First-principles data

At the SevenNet-0 (machine-learned potential) level, SnPtS<sub>3</sub>Se in Ima2, #46 shows a bulk modulus B of 26 GPa.
According to DFT (PBEsol), chalcopyrite ZnSiAs<sub>2</sub> in I-42d, #122 (on the lattice of ZnGeAs2) has an orientationally averaged effective hole mass (harmonic average) of 0.119 m₀, a Hill shear modulus of 42.33 GPa, a VRH Young's modulus of 102.8 GPa, a stiffness matrix element C11 of 99.68 GPa and a stiffness matrix element C12 of 40.03 GPa.
At the r²SCAN+D3(BJ) level, C in Fd-3m, #227 shows an ε(0) of 5.8. Experiment gives it a static permittivity of 5.5 (diamond).
According to DFT (PBEsol), LuYOsMg in F-43m, #216 has an a-axis length of 6.913 Å, a density of 9.617 g/cm^3, a ⟨d<sub>NN</sub>⟩ of 2.994 Å, a shortest center-to-vertex distance in the Os coordination polyhedron of 2.994 Å and a distance from osmium to the furthest atom in its first coordination sphere of 2.994 Å.
According to DFT (PBEsol), Co<sub>2</sub>Rh in I4/mcm, #140 (on the lattice of Co2Cu) has a calculated VBM–CBM gap of 0.00 eV.
According to DFT (PBEsol), Li2TaNbO6 in R-3 has an orientationally averaged effective hole mass (harmonic average) of 1.803 m₀, a Hill shear modulus of 99.42 GPa, a VRH Young's modulus of 243.9 GPa, a stiffness matrix element C11 of 270.5 GPa and a stiffness matrix element C12 of 51.87 GPa.
According to DFT (PBE), RhCuAl<sub>2</sub> in P4/mmm, #123 has a density of 6.795 g/cm^3, a ⟨d<sub>NN</sub>⟩ of 2.596 Å, an a-axis length of 2.994 Å, a unit-cell parameter c of 6.008 Å and a ⟨d<sub>NN</sub>⟩ (Cu site, 8-fold coordination) of 2.596 Å.
At the DFT (PBEsol) level, MnFePd<sub>3</sub>Ni<sub>3</sub> in P-4m2, #115 (remark: doubtful: it includes the strain energy of another functional's geometry) shows a formation energy from the elements of -0.06 eV atom⁻¹.
At the DFT (PBE) level, TiMoRu2Si2 in Pmc21 (on the lattice of TiMoCo2Si2) shows a density of states within about 0.4 eV of the Fermi energy of 0.695 states/eV per atom.
At the DFT (PBEsol) level, In<sub>2</sub>AlAs<sub>3</sub> in P3m1, #156 shows an elastic-constant Debye temperature T<sub>D</sub> of 272.5 K.
According to DFT (PBE), ScCu<sub>2</sub>InO<sub>4</sub> in P-3m1, #164 (-1% uniaxial strain along [1-100]) has a V/N of 13.6 Å³/atom.
According to DFT (PBE), In<sub>3</sub>PNSb in Imm2, #44 has a V/N of 25.3 Å³/atom.